Simulation summary

LDA gives a sheet of Sb2Te3 (-1% biaxial strain in its plane) a strain energy of 1.695 meV per atom and an average in-plane stress σ_2D (+ tensile, − compressive) of -0.858 N/m.
Stillinger-Weber (force field) gives ZnTe (P6_3mc) (+1.5% axial strain in the [11-20] direction) a strain energy of 1.138 meV per atom and a longitudinal stress in uniaxial tension (+) or compression (−) of 0.891 GPa.
PET-MAD-S 1.6 (machine-learned potential) gives LuPtSn (P-62m) (+1% biaxial strain in the (0001) plane) a strain energy of 1.782 meV per atom and a ⟨σ_∥⟩ (tension positive) of 1.376 GPa.
PET-MAD-S 1.6+D3(BJ) (machine-learned potential) predicts that Sn3TiS6Se2 (Cm) (biaxial ε_∥ = -1.2%, (001) plane) has a strain energy of 2.283 meV per atom and a ⟨σ_∥⟩ (tension positive) of -1.337 GPa.
SevenNet-0 (machine-learned potential) predicts that NiFeSi2 (P2_1) (+2% axial strain in the [100] direction) has a strain energy of 1.666 meV per atom and a longitudinal stress in uniaxial tension (+) or compression (−) of 2.391 GPa.
PET-OMAD-S (machine-learned potential) gives SiO2 (P2_12_12_1) (biaxial ε_∥ = +1.5%, (100) plane) a strain energy of 0.921 meV per atom and a ⟨σ_∥⟩ (tension positive) of 0.638 GPa.
PBEsol predicts that Al2CuAg (P-6m2) (biaxial ε_∥ = -1.5%, (0001) plane) (remark: doubtful) has a strain energy of 4.785 meV per atom.
PBEsol gives InScSe3 (I-4m2) (biaxial ε_∥ = +1.5%, (001) plane) a strain energy of 3.381 meV per atom and a ⟨σ_∥⟩ (tension positive) of 1.463 GPa.